Computed values

r2SCAN meta-GGA predicts that the (001) surface of W2Be (space group I4/mcm) has a surface energy σ of 3.71 J/m².